Simulation summary

the reaction MoO2Br2* + Si* → MoO2Br* + SiBr* on Si-terminated hexagonal MoSi2(10-11) by RPBE//rev-vdW-DF2 (remark: this method puts whole depositions too far uphill) → ΔE of reaction with adsorbates at infinite separation -0.42 eV